VWTiC3 [P3m1, no. 156]; HSE12s; wavenumber of the lowest-lying optical phonon at the Brillouin zone centre (negative if imaginary) 116.2 cm⁻¹
AuTi3 [P4/mmm, no. 123], (001)-plane biaxial strain: +2%, cell clamped out of plane; EAM (force field) (remark: doubtful: it relaxed to a cell whose proportions differ from the given one's by over 8%); wavenumber of the lowest-lying optical phonon at the Brillouin zone centre (negative if imaginary) 75.14 cm⁻¹
PdMnFe2 [Cmmm, no. 65]; HSE06 (remark: not the ground state; doubtful); wavenumber of the lowest-lying optical phonon at the Brillouin zone centre (negative if imaginary) 76.02 cm⁻¹
cubic TiS2 [Fd-3m], -0.75% biaxial strain in the (110) plane; GFN1-xTB (tight binding); wavenumber of the lowest-lying optical phonon at the Brillouin zone centre (negative if imaginary) 17.53 cm⁻¹
YInTe2 [R3m, no. 160]; PBEsol; wavenumber of the lowest-lying optical phonon at the Brillouin zone centre (negative if imaginary) 55.20 cm⁻¹
Li3Au [Pm-3m, no. 221]; HISS; wavenumber of the lowest-lying optical phonon at the Brillouin zone centre (negative if imaginary) 180.5 cm⁻¹
Zn2HgCd3S6 [P3m1, no. 156]; PET-OMat-S (machine-learned potential); wavenumber of the lowest-lying optical phonon at the Brillouin zone centre (negative if imaginary) 25.02 cm⁻¹; directionally averaged lattice thermal conductivity κL at 300 K 2.869 W/m-K; lattice thermal conductivity perpendicular to the c axis at 300 K 3.308 W/m-K; lattice thermal conductivity in the c direction at 300 K 1.992 W/m-K; average lattice thermal conductivity of the isotopically pure crystal at 300 K 2.942 W/m-K
Sn2AlCuO6 [R3, no. 146]; MACE-MPA-0 (machine-learned potential); wavenumber of the lowest-lying optical phonon at the Brillouin zone centre (negative if imaginary) 63.60 cm⁻¹